Computed values

α-gallium nitride, substitutional Mn on the Ga site paired with F at an interstitial site, charge -1, spin 2, about Cs symmetry, nucleus: Ga with 4 N at 1.94 to 1.95 Å, 3.19 Å from the atom with the most spin, mean of 2 alike / HSE06 hybrid DFT (remark: the isotropic part lacks core polarization) / principal value of A(⁶⁹Ga) closest to zero 15.2 MHz / ⁶⁹Ga principal hyperfine coupling constant (second largest in magnitude) 15.5 MHz / ⁶⁹Ga A-tensor eigenvalue of largest magnitude 18.5 MHz